Calculated properties

Crystal, Space group, Method, Result
Ba3MgMn6Cu2As6Te2, Imm2, r²SCAN, magnetic moment per atom 0.00 μ_B/atom
MgNiFeRuO₆, "R3, No. 146", r²SCAN+U, formation energy per atom -1.70 eV per atom
CuPtS₂, "P2/m, No. 10", "PET-MAD, harmonic, on a structure that the potential relaxed and DFT didn't", "wavenumber of the lowest-lying q = 0 optical phonon computed with an ML potential (negative for an unstable mode) -51 cm^-1; ω_max(Γ) (MLIP, no LO-TO splitting) 432 cm^-1; phonon ω_min over cell-doubling q (ML potential, < 0 if imaginary) -53 cm^-1; most negative phonon frequency (MLIP, 0 if no imaginary modes) -53 cm^-1; highest phonon frequency from a machine-learned interatomic potential 432 cm^-1"
Zn₃HfPN₅, "P2₁, No. 4", r²SCAN+rVV10, formation energy per atom -0.83 eV per atom
RuSF₂, "C2/m, No. 12", r²SCAN+rVV10, formation energy per atom -1.45 eV per atom
scandium monoboride, "Pnma, No. 62", r²SCAN, volume per atom 13.5 Å3/atom
GaHfN2, P3m1, r²SCAN, ρ 9.53 g/cm^3; energy above the lowest-energy combination of other phases 146 meV/atom; cohesive energy 5.86 eV per atom; total density of states (TDOS) at E_F 0.22 per eV per atom
LiMn₈Al₃B₈, "P2/m, No. 10", r²SCAN, volume per atom 9.7 Å3/atom